Calculated properties

LAK on r²SCAN geometries predicts that an O atom (bonded to 1 In and 2 Ga at 1.83 to 2.07 Å) in amorphous In-Ga oxide (In:Ga = 1:2) (defect-free, quenched sample 7) (remark: such values missed their lab check; a learned potential made the glass) has an oxygen-17 quadrupolar coupling C_Q of 5.53 MHz.

HSE06 gives the (Si$_\text{Ga}$–Li$_\text{Ga}$) defect complex in β-Ga$_{2}$O$_{3}$ (charge +1, spin 1, on the Ga site with 4 O at a mean 1.84 Å and the Ga site with 4 O at a mean 1.84 Å, about C1 symmetry, nucleus: Si with 4 O at 1.61 to 1.67 Å, part of the defect, 3.52 Å from the atom with the most spin) a spin density integrated over the atom's Voronoi cell of 0.000 electrons.

HSE06-D3(BJ)//r²SCAN+rVV10 gives the etch step (*Ge)(*Si)SiCl2 + HCl(g) → (*Ge)SiCl3 + *SiH (HCl breaking the Si-Si back bond; once the site has reacted with 1 HCl) on Cl-terminated Si$_{0.5}$Ge$_{0.5}$(100)-(2×1) with one Cl per dimer atom (1.22 nm² cell) (remark: not checked against measurements; includes the strain of a crowded layer; one random arrangement of the alloy) an adsorption energy E$_{ads}$ before reaction (negative = exothermic) of -0.18 eV.

r²SCAN+rVV10 gives one triplet O2 molecule in Nb$_{2}$O$_{5}$ with an amorphous structure (at one cell's lowest site, centred 2.68 Å from the nearest atom of the undisturbed glass, closest contact O to O 2.68 Å) (remark: not checked against measurements; a learned potential made the glass; the search can miss sites where the gas takes an electron or reacts) a solution energy (relative to the free gas, negative if bound) of -0.13 eV and a ZPE correction to E$_{sol}$ of 0.04 eV.

optB86b-vdW predicts that a bilayer of WSiGeN4 (N-Ge-N-W-N-Si-N from the bottom) on WSi2N4 in AbBcBbA CbBaBbC stacking (sites lettered from the bottom, anions in capitals, strained to a common lattice) (remark: not checked against measurements) has a VBM relative to the vacuum level above of -4.708 eV and a CBM energy referenced to the top-surface vacuum level of -3.363 eV.

ωB97M-V//ωB97X-D3(BJ) gives the exchange reaction SiHBr$_{3}$(g) + AlH$_{3}$(g) → SiH$_{2}$Br$_{2}$(g) + AlH$_{2}$Br(g) (remark: not checked against measurements) a reaction enthalpy ΔH$_{r}$ (298 K) of -75.6 kJ mol⁻¹, a Gibbs free energy change for the reaction at 100 °C and 1 bar of -83.0 kJ mol⁻¹, a Gibbs free energy change for the reaction at 200 °C and 1 bar of -85.2 kJ mol⁻¹, a Gibbs free energy change for the reaction at 300 °C and 1 bar of -87.3 kJ mol⁻¹ and a Gibbs free energy change for the reaction at 400 °C and 1 bar of -89.4 kJ mol⁻¹.

r²SCAN+rVV10 gives an O atom (bonded to C, and to Ti of the surface) of intact adsorbed COS on bare (100) face of TiN (coverage 0.86 per nm²) a d(O–C) of 1.28 Å, a d(O–Ti_surf) of 2.10 Å and a height h above the top non-H atom of the adsorbate-free slab of 1.8 Å.

optB88-vdW on rev-vdW-DF2 geometries gives an ordered monolayer of the carboxylic acid C3H6O2 (R-COOH → RCOO* + H*, R = ethyl, H* on a surface anion) on clean rutile SnO$_{2}$(110) slab (remark: not checked against measurements; sensitive to the slab's thickness; a small difference, which magnifies errors; at one density or more, not every molecule is bonded to the surface; at one density or more, protons moved, so the layer isn't quite the equation's product) a differential reaction energy per molecule from 3.11 to 4.66 molecules/nm² (negative = favorable) of -1.0 eV.

HSE06 gives the (Sb$_\text{Si}$–Pt$_\text{Si}$) defect complex in diamond cubic Si (Fd$\bar{3}$m, no. 227) (net spin 1 μB at charge 0 and 0 μB at charge -1) (remark: the spin is unsure; such barriers missed their lab check, and real ones can be far lower) a ΔE$_{b}$ for electron capture, q = 0 (classical, from potential energy curves along the configuration coordinate) of 0.02 eV, an E$_{b}$ (Marcus), electron capture, q = 0 of 0.00 eV and a Marcus barrier for hole capture in charge state -1 of 0.66 eV.

HSE06 on r²SCAN geometries gives an O atom (bonded to 2 In and 1 Zn; 3.19 Å from the defect) at an O vacancy holding one H (charge +1; as H on metal; the missing O was bonded to 2 In and 2 Zn; nearest metals Zn at 1.8 Å, In at 2.2 Å, In at 2.2 Å, Zn at 2.9 Å and Zn at 3.5 Å) in non-crystalline In–Ga–Zn oxide with [In]:[Ga]:[Zn] = 5:1:3 (remark: such values missed their lab check; a learned potential made the glass) an oxygen-17 quadrupolar coupling C_Q of 5.45 MHz.

r²SCAN ΔSCF predicts that Ag on Ga's site in wurtzite GaN (P63mc) (charge -2, atom: N with 3 Ga at 1.86 to 1.87 Å and 1 Ag at 2.26 Å, 2.3 Å from the defect) (remark: such values missed their lab check) has a N 1s binding energy shift with respect to the pristine bulk of -1.74 eV, an initial-state component of the nitrogen 1s XPS chemical shift, referenced to the defect-free host of -1.70 eV and a final-state relaxation contribution to the N 1s BE shift from the perfect-lattice value of -0.04 eV.

RPBE//rev-vdW-DF2 gives SiH$_{2}$I$_{2}$ on Co/Si-terminated CoSi(100) at an initial Co adatom coverage of 20.5 × 10¹⁴ cm⁻² (1.17 nm² cell) (remark: the same calculation in rev-vdW-DF2 missed its lab check on clean surfaces; an adsorbed state may be short-lived; it may split as it lands) an E$_{ads}$ (negative if bound) of -0.10 eV.

ωB97M-V//r²SCAN+rVV10 with a CCSD(T) cluster correction gives the ligand transfer F* + B(CH3)3 → CH3* + BF(CH3)2, which hands CH3 to a top Si atom (originally bonded to 3 O and 1 F) on F-covered α-cristobalite SiO$_{2}$(101), 4.9 F per nm² (1.63 nm² cell) (remark: r2SCAN+rVV10 missed its lab check on barriers) an E$_{a}$ from the adsorbed state of 1.99 eV, a TS energy relative to separated reactants of 1.67 eV, a reverse barrier from the adsorbed products of 2.22 eV and a maximum energy climb along the path through desorption, from any state to a later one of 1.99 eV.

r²SCAN-D4//ωB97X-D3(BJ) predicts that the gas-phase ion-pair formation e⁻ + Nb(O)HEt2 → Nb(O)HEt⁻ (rearranged) + C2H5⁺ + e⁻ (remark: not checked against measurements) has a thermochemical threshold at 0 K of 10.01 eV.

RPBE at r²SCAN's lattice gives the (H$_\text{i}$–N$_\text{C}$) defect complex in 3C-SiC (F$\bar{4}$3m, no. 216) (3C polytype, charge 0, C2v symmetry, local vibrational mode: the 2nd highest of 4) a harmonic vibrational wavenumber of 1424 cm⁻¹.

r²SCAN with semicore states predicts that an O atom (bonded to 2 In and 1 Ga at 1.84 to 2.15 Å) in amorphous In-Ga-Zn oxide (In:Ga:Zn = 3:2:1) (defect-free, quenched sample 4) (remark: such values missed their lab check; a learned potential made the glass) has an oxygen-17 quadrupolar coupling C_Q of 5.22 MHz.

r²SCAN+rVV10 predicts that the polar Pca2₁ phase of HfO$_{2}$ with 3.12 cat.% Ba and 6.25 cat.% Ta (stress-free, one quasi-random Hf29Ta2BaO64 cell) has an average Bader charge per Ta atom of 3.04 e, an average Bader charge per Hf atom of 2.73 e, an average Bader charge per Ba atom of 1.54 e and an average Bader charge per O atom of -1.36 e.

ωB97M-V//ωB97X-D3(BJ) gives the gas-phase dissociative ionization e⁻ + Co(vtms)(CO)2(NO) → Co(CO)2(NO) + SiMe3(vinyl)⁺ + 2 e⁻ (vtms: vinyltrimethylsilane) (remark: not checked against measurements; spin-contaminated) a thermochemical threshold at 0 K of 10.13 eV.

HSE06 ΔSCF on r²SCAN+rVV10 geometries predicts that a surface Hf atom (bonded to 6 O and H; 2.0 Å below the adsorbate-free surface's top heavy atom) beside the adsorbed product of the step O-H* + SiH3(NiPr2) → O-SiH3* + HNiPr2 on hydroxylated monoclinic HfO2(-111), with 2.3 terminal OH, 2.3 bridging OH and 2.3 H2O per nm² (coverage 0.76 per nm²) (remark: its lab check passed, but had no case like this; the product may have lower forms; less sure for a transition metal in a compound) has a Hf 4f7/2 core-level shift with respect to the substrate line of 0.28 eV.

r²SCAN+rVV10 on r²SCAN geometries gives an extra W atom in amorphous LaAlO3 (charge +4, mean over cells) (remark: not checked against measurements; a learned potential made the glass; a lower path may be missing) a ΔE‡ for 10 Å migration from the lowest-energy site of 3.57 eV.

r²SCAN molecular dynamics predicts that one impact of a neutral 15 eV Ar atom on isolated h-BN monolayer (incident along the normal, aimed at a point 0.1 Å from the highest B atom, on a line that passes 0.10 Å from B at the top and 1.38 Å from N at the top, slab at 0 K) (remark: not checked against measurements; one trajectory, not a mean) has a number of broken bonds remaining in the slab of 0.00.

HSE06 on r²SCAN geometries predicts that an O atom (bonded to 4 In; 3.26 Å from the defect) at interstitial H (charge +1; as a hydroxyl; nearest metals In at 2.6 Å, Ga at 2.7 Å, In at 2.7 Å, In at 2.9 Å and In at 3.0 Å) in non-crystalline In–Ga–Zn oxide with [In]:[Ga]:[Zn] = 3:1:1 (remark: such values missed their lab check; a learned potential made the glass) has an oxygen-17 quadrupolar coupling C_Q of 2.59 MHz.

r2SCAN predicts that a V_As–Cl complex near the Al$_{2}$O$_{3}$/cation-terminated In$_{0.5}$Ga$_{0.5}$As(001) interface (2.0 Å into the In0.5Ga0.5As from interface 1, the upper cation-terminated (001) face of In0.5Ga0.5As against Al2O3) (remark: one site in one model; shallow levels aren't counted) has a lowest-energy charge state over the entire In$_{0.5}$Ga$_{0.5}$As bandgap of 2 e.

harmonic transition-state theory on RPBE//rev-vdW-DF2 predicts that the reaction CH3CH2I* → CH2CH2I* + H* on Ru(0001) precovered with 2.9 tmm per nm² (1.02 nm² cell, tmm: trimethylenemethane) (remark: further bonds break past the saddle; the reactant is unbound in this method, so this means little) has a 200 °C forward rate constant, log10(k/s⁻¹) of -11.6, a 300 °C forward rate constant, log10(k/s⁻¹) of -7.5 and a 400 °C forward rate constant, log10(k/s⁻¹) of -4.6.